{"formula": "BaPaTaO6", "sg": "P-31c, no. 163", "xc": "r2SCAN shifted to the HSE06 gap + SOC", "ordinary refractive index at 589 nm": 1.97, "refractive index n_c at 589 nm": 1.83}
{"formula": "BaIrSn", "sg": "P21/c, no. 14", "xc": "DFT (r2SCAN)", "unscreened Drude plasma frequency ħω_p [eV]": 1.94, "smallest principal value of unscreened ħω_p [eV]": 1.55, "energy of the lowest-lying plasmon [eV]": 10.99, "solar energy absorption of an opaque layer [%]": 54, "T_lum (film thickness 10 nm) [%]": 40, "spectral width of the hyperbolic regime [eV]": 0.00}
{"formula": "Ca2Cu3Zn2", "sg": "C2/m, no. 12", "xc": "DFT (r2SCAN)", "elastic constant C44 [GPa]": 45.4, "elastic constant C55 [GPa]": 21.4, "elastic constant C66 [GPa]": 12.3, "elastic constant C15 [GPa]": -9.5, "elastic constant C25 [GPa]": 10.4, "elastic constant C35 [GPa]": 12.1}
{"formula": "PaCl4F", "sg": "I4/m, no. 87", "xc": "hybrid DFT (HSE06)", "calculated energy band gap [eV]": 4.0}
{"formula": "Mg3Pd4Al7", "sg": "C2/m, no. 12", "xc": "DFT (r2SCAN)", "product of resistivity and electron mean free path along the least favourable axis [×10⁻¹⁶ Ω m²]": 22.6}
{"formula": "TlCaCl3 (thallium calcium chloride)", "sg": "Cmcm, no. 63", "xc": "r2SCAN+rVV10", "EFG V_zz (Tl) [×10²¹ V/m²]": -2.26, "asymmetry parameter η of the Tl EFG tensor": 0.17, "EFG V_zz (Ca) [×10²¹ V/m²]": 0.80, "asymmetry parameter η of the Ca EFG tensor": 0.40, "size of the Ca NMR quadrupolar coupling C_Q [MHz]": 0.788, "highest Ca NQR frequency [MHz]": 0.166}
{"formula": "CsV3O8", "sg": "P21/m", "xc": "DFT (r2SCAN)", "heat of formation [eV/atom]": -2.5}
{"formula": "Y4PdIn12", "sg": "Im-3m, no. 229", "xc": "DFT (r2SCAN)", "unscreened plasma frequency [eV]": 3.07, "square root of the mean-square Fermi velocity [×10⁵ m/s]": 5.97, "ρλ [×10⁻¹⁶ Ω m²]": 34.0}
{"formula": "Ca2MnO3", "sg": "I4/mmm, no. 139", "xc": "r2SCAN+U", "ΔE to next VB (same spin) [eV]": 0.27}
{"formula": "TaRhAu2", "sg": "Pmma", "xc": "DFT (r2SCAN)", "R(450 nm) [%]": 55, "R(550 nm) [%]": 52, "R(633 nm) [%]": 52, "R(650 nm) [%]": 52}
{"formula": "ZrNiIr2", "sg": "P4/mmm, no. 123", "xc": "DFT (r2SCAN)", "Im ε_inter at ħω = 3 eV": 25, "Im ε_inter at ħω = 5 eV": 10}
{"formula": "TmTe2", "sg": "P4/nmm, no. 129", "xc": "r2SCAN+rVV10", "wavelength of the reflectance dip [nm]": 560, "reflectance at the dip [%]": 25}
{"formula": "Y5NiZn4", "sg": "P4/mmm", "xc": "DFT (r2SCAN)", "ratio of absorption cross-section to particle volume for a small sphere suspended in water at wavelengths of 400 to 700 nm [μm²/μm³]": 17, "ratio of absorption cross-section to particle volume for a small sphere suspended in water at wavelengths of 700 to 1350 nm [μm²/μm³]": 8.3}
{"formula": "Hf2MnB2", "sg": "P4/mbm, no. 127", "xc": "DFT (r2SCAN)", "B–B nearest-neighbor distance [Å]": 1.81, "NN Hf–B separation [Å]": 2.45, "NN Mn–B separation [Å]": 2.48}
{"formula": "Zr5TiN6", "sg": "C2/m, no. 12", "xc": "DFT (r2SCAN)", "bulk modulus [GPa]": 263}
{"formula": "Cr3FeP4", "sg": "Pm", "xc": "DFT (r2SCAN)", "per-atom electron population of the occupied Cr(3d) states": 5.1, "occupied Cr 3d band center relative to the Fermi level [eV]": -2.49, "per-atom electron population of the occupied Fe(3d) states": 7.0, "occupied Fe 3d band center relative to the Fermi level [eV]": -1.95, "per-atom electron population of the occupied P(3p) states": 3.6, "occupied P 3p band center relative to the Fermi level [eV]": -4.26}